trigonal Cd$_2$SSe (No. 156), P3m1 configuration, 50% heteroatomic pairs by RPBE+D3 (remark: doubtful: it includes the strain energy of another functional's geometry) -> energy relative to the P3m1 ordering with 33% unlike pairs -0.329 meV/atom
trigonal CdHgS$_2$ (cadmium mercury sulfide) (No. 156), P3m1 configuration, 17% heteroatomic pairs by TPSS (remark: doubtful: it includes the strain energy of another functional's geometry) -> energy relative to the P3m1 ordering with 33% unlike pairs -0.754 meV/atom